DFT results

We ran PET-OMAD-S (machine-learned potential) on Ir$_{3}$NaB (#191) and found that its single-crystal elastic constant C44 is 6.38 GPa and its Hill-averaged Poisson ratio is 0.415. We ran DFT-PBEsol on Cd2HgZnSe4 (P3m1) and found that its single-crystal elastic constant C44 is 14.46 GPa, its Hill-averaged Poisson ratio is 0.360, its polycrystalline longitudinal sound velocity is 3.479 km/s, its aggregate shear-wave velocity V$_{S}$ is 1.628 km/s and its Debye temperature from elastic wave velocities is 182.4 K. We ran PET-OMat-S+D3(BJ) (machine-learned potential) on SiBiTe$_{3}$ (#148) and found that its single-crystal elastic constant C44 is 14.16 GPa and its Hill-averaged Poisson ratio is 0.273. We ran PET-OMAD-S (machine-learned potential) on AlInMg$_{2}$Sr (#107) and found that its single-crystal elastic constant C44 is 29.81 GPa and its Hill-averaged Poisson ratio is 0.327. We ran PET-MAD-S 1.6 (machine-learned potential) on Cd$_{4}$Mg$_{2}$SeTe$_{5}$ (#156) and found that its single-crystal elastic constant C44 is 10.61 GPa, its Hill-averaged Poisson ratio is 0.352, its polycrystalline longitudinal sound velocity is 3.315 km/s, its aggregate shear-wave velocity V$_{S}$ is 1.583 km/s and its Debye temperature from elastic wave velocities is 164.3 K. We ran MACE-MPA-0+D3(BJ) (machine-learned potential) on GeBiTe$_{3}$ (#162) and found that its single-crystal elastic constant C44 is 17.27 GPa and its Hill-averaged Poisson ratio is 0.297. When AlGa$_{2}$As$_{3}$ (#157) is calculated with PET-OMat-S (machine-learned potential), the single-crystal elastic constant C44 is 32.89 GPa, the Hill-averaged Poisson ratio is 0.240, the H$_{V}$ (empirical estimate) is 5.866 GPa, the polycrystalline longitudinal sound velocity is 4.984 km/s, the aggregate shear-wave velocity V$_{S}$ is 2.917 km/s and the Debye temperature from elastic wave velocities is 335.2 K. When ZrAl2Ga (P4/mmm) is calculated with PET-OMAD-S (machine-learned potential), the single-crystal elastic constant C44 is 63.58 GPa, the Hill-averaged Poisson ratio is 0.258, the polycrystalline longitudinal sound velocity is 5.575 km/s, the aggregate shear-wave velocity V$_{S}$ is 3.183 km/s and the Debye temperature from elastic wave velocities is 412.0 K. We ran EAM (force field) on PdTaTi$_{2}$ (#123) and found that its single-crystal elastic constant C44 is 82.91 GPa and its Hill-averaged Poisson ratio is 0.377. When Cd$_{2}$Ti (#129) is calculated with PET-MAD-S 1.6 (machine-learned potential), the single-crystal elastic constant C44 is 14.13 GPa, the Hill-averaged Poisson ratio is 0.387, the polycrystalline longitudinal sound velocity is 3.524 km/s, the aggregate shear-wave velocity V$_{S}$ is 1.514 km/s and the Debye temperature from elastic wave velocities is 188.8 K. When AlGa$_{2}$BAs$_{4}$ (#160) is calculated with PET-OMAD-S (machine-learned potential), the single-crystal elastic constant C44 is 37.68 GPa, the Hill-averaged Poisson ratio is 0.263, the H$_{V}$ (empirical estimate) is 6.418 GPa, the polycrystalline longitudinal sound velocity is 5.222 km/s, the aggregate shear-wave velocity V$_{S}$ is 2.960 km/s and the Debye temperature from elastic wave velocities is 358.6 K. When Cs$_{2}$TeCl$_{4}$Br$_{2}$ (#139) is calculated with PET-OMat-S+D3(BJ) (machine-learned potential), the single-crystal elastic constant C44 is 9.43 GPa, the Hill-averaged Poisson ratio is 0.253, the polycrystalline longitudinal sound velocity is 2.387 km/s, the aggregate shear-wave velocity V$_{S}$ is 1.373 km/s and the Debye temperature from elastic wave velocities is 140.4 K. We ran DFT-PBEsol on ordered PbGeSe$_{0.5}$Te$_{1.5}$ (#166) and found that its single-crystal elastic constant C44 is 54.57 GPa, its Hill-averaged Poisson ratio is 0.225, its polycrystalline longitudinal sound velocity is 3.599 km/s, its aggregate shear-wave velocity V$_{S}$ is 2.144 km/s and its Debye temperature from elastic wave velocities is 232.3 K. When ordered Zr$_{0.5}$Ti$_{0.5}$NiGe$_{2}$ (#99) is calculated with MACE-MPA-0 (machine-learned potential), the single-crystal elastic constant C44 is 84.05 GPa, the Hill-averaged Poisson ratio is 0.261, the polycrystalline longitudinal sound velocity is 5.345 km/s, the aggregate shear-wave velocity V$_{S}$ is 3.038 km/s and the Debye temperature from elastic wave velocities is 402.0 K. When Ni$_{2}$TiLaGe$_{2}$ (#164) is calculated with MACE-MPA-0 (machine-learned potential), the single-crystal elastic constant C44 is 52.53 GPa, the Hill-averaged Poisson ratio is 0.288, the polycrystalline longitudinal sound velocity is 5.090 km/s, the aggregate shear-wave velocity V$_{S}$ is 2.776 km/s and the Debye temperature from elastic wave velocities is 354.2 K. We ran PET-OMat-S (machine-learned potential) on AuPtY$_{2}$ (#123) and found that its single-crystal elastic constant C44 is 33.80 GPa, its Hill-averaged Poisson ratio is 0.360, its polycrystalline longitudinal sound velocity is 3.518 km/s, its aggregate shear-wave velocity V$_{S}$ is 1.646 km/s and its Debye temperature from elastic wave velocities is 195.8 K. When CuPtNb$_{2}$ (#139) is calculated with PET-OMat-S (machine-learned potential), the single-crystal elastic constant C44 is 106.0 GPa and the Hill-averaged Poisson ratio is 0.327. When SnSc$_{4}$O$_{2}$Se (#187) is calculated with MACE-MPA-0 (machine-learned potential), the single-crystal elastic constant C44 is 68.31 GPa, the Hill-averaged Poisson ratio is 0.252, the polycrystalline longitudinal sound velocity is 5.801 km/s, the aggregate shear-wave velocity V$_{S}$ is 3.338 km/s and the Debye temperature from elastic wave velocities is 434.5 K. When TaW2Mo2C5 (P3m1) is calculated with MACE-MPA-0 (machine-learned potential), the single-crystal elastic constant C44 is 128.3 GPa, the Hill-averaged Poisson ratio is 0.318, the polycrystalline longitudinal sound velocity is 7.056 km/s, the aggregate shear-wave velocity V$_{S}$ is 3.643 km/s and the Debye temperature from elastic wave velocities is 554.0 K. We ran PET-OMat-S+D3(BJ) (machine-learned potential) on PbGe$_{2}$Si$_{3}$N$_{8}$ (#166) and found that its single-crystal elastic constant C44 is 149.4 GPa, its Hill-averaged Poisson ratio is 0.194, its polycrystalline longitudinal sound velocity is 8.085 km/s, its aggregate shear-wave velocity V$_{S}$ is 4.983 km/s and its Debye temperature from elastic wave velocities is 760.0 K. We ran PET-OMat-S (machine-learned potential) on ordered K$_{2}$NaP$_{0.5}$Sb$_{0.5}$ (#187) and found that its single-crystal elastic constant C44 is 8.18 GPa, its Hill-averaged Poisson ratio is 0.252, its polycrystalline longitudinal sound velocity is 3.529 km/s, its aggregate shear-wave velocity V$_{S}$ is 2.032 km/s and its Debye temperature from elastic wave velocities is 205.3 K. We ran PET-OMAD-S (machine-learned potential) on hexagonal diamond Si and found that its single-crystal elastic constant C44 is 41.03 GPa, its Hill-averaged Poisson ratio is 0.256, its polycrystalline longitudinal sound velocity is 8.077 km/s, its aggregate shear-wave velocity V$_{S}$ is 4.625 km/s and its Debye temperature from elastic wave velocities is 563.3 K. Experiment gives Si (Fd-3m) a Poisson's ratio of 0.22 (polycrystal, polysilicon) and a transverse speed of sound of 5.34 km/s. Experiment gives Si (cubic, Fd-3m) a longitudinal speed of sound of 9 km/s. Experiment gives Si (phase not stated) a Debye temperature of 645 K (listed as high-temperature value). We ran DFT-PBEsol on NbTl$_{2}$FrS$_{4}$ (#121) and found that its single-crystal elastic constant C44 is 1.78 GPa. When HgAu$_{2}$SiTe$_{4}$ (#121) is calculated with DFT-PBEsol, the single-crystal elastic constant C44 is 24.30 GPa, the Hill-averaged Poisson ratio is 0.369, the polycrystalline longitudinal sound velocity is 3.120 km/s, the aggregate shear-wave velocity V$_{S}$ is 1.420 km/s and the Debye temperature from elastic wave velocities is 153.0 K. We ran PET-OMat-S (machine-learned potential) on MgCd2InPd6Si2 (R3m) and found that its single-crystal elastic constant C44 is 35.03 GPa, its highest zone-center phonon frequency of the computed cell is 388.9 1/cm, its Hill-averaged Poisson ratio is 0.342, its polycrystalline longitudinal sound velocity is 4.547 km/s, its aggregate shear-wave velocity V$_{S}$ is 2.230 km/s and its Debye temperature from elastic wave velocities is 291.0 K. When W$_{5}$AlTa$_{4}$ (#123) is calculated with PET-OMAD-S (machine-learned potential), the single-crystal elastic constant C44 is 68.45 GPa, the Hill-averaged Poisson ratio is 0.358, the polycrystalline longitudinal sound velocity is 4.366 km/s, the aggregate shear-wave velocity V$_{S}$ is 2.052 km/s and the Debye temperature from elastic wave velocities is 271.4 K. We ran MACE-MPA-0 (machine-learned potential) on Li$_{6}$NCl$_{3}$ (#164) and found that its single-crystal elastic constant C44 is 16.79 GPa, its Hill-averaged Poisson ratio is 0.220, its polycrystalline longitudinal sound velocity is 5.866 km/s, its aggregate shear-wave velocity V$_{S}$ is 3.513 km/s and its Debye temperature from elastic wave velocities is 476.5 K. We ran hybrid DFT (HSE06) on Sr$_{2}$Si$_{3}$Al (#187) and found that its single-crystal elastic constant C44 is 41.65 GPa, its Hill-averaged Poisson ratio is 0.254, its polycrystalline longitudinal sound velocity is 5.257 km/s, its aggregate shear-wave velocity V$_{S}$ is 3.019 km/s and its Debye temperature from elastic wave velocities is 347.3 K. We ran MACE-MPA-0 (machine-learned potential) on Al$_{2}$Sr$_{3}$Se$_{6}$ (#139) and found that its single-crystal elastic constant C44 is 12.10 GPa and its Hill-averaged Poisson ratio is 0.353. When Cd4HgSeTe4 (I-4m2) is calculated with PET-OMAD-S (machine-learned potential), the single-crystal elastic constant C44 is 18.78 GPa, the Hill-averaged Poisson ratio is 0.359, the polycrystalline longitudinal sound velocity is 3.076 km/s, the aggregate shear-wave velocity V$_{S}$ is 1.442 km/s and the Debye temperature from elastic wave velocities is 150.6 K. When CaCu3Ge (P4mm) is calculated with PET-OMat-S (machine-learned potential), the single-crystal elastic constant C44 is 36.36 GPa, the Hill-averaged Poisson ratio is 0.326, the polycrystalline longitudinal sound velocity is 4.429 km/s, the aggregate shear-wave velocity V$_{S}$ is 2.251 km/s and the Debye temperature from elastic wave velocities is 290.4 K. We ran PET-OMat-S (machine-learned potential) on Sc$_{2}$GeS (#166) and found that its single-crystal elastic constant C44 is 68.14 GPa, its Hill-averaged Poisson ratio is 0.290, its polycrystalline longitudinal sound velocity is 5.576 km/s, its aggregate shear-wave velocity V$_{S}$ is 3.031 km/s and its Debye temperature from elastic wave velocities is 373.9 K.